{"formula": "3C-GaP", "case": "Si–Si defect pair (Si_Ga–Si_Ga), Cs-symmetric defect, net charge 0", "xc": "RPBE at r²SCAN's lattice", "remark": "the structure may be metastable in r2SCAN", "mean distance from Si to 3 P neighbours for the defect's Si with the shorter distance to its nearest P, 64-site cell, one k-point [Å]": 2.262, "mean silicon–phosphorus neighbour distance (3 neighbours), defect's Si lying farther from its nearest P, 64-site cell, single-k-point sampling [Å]": 2.276}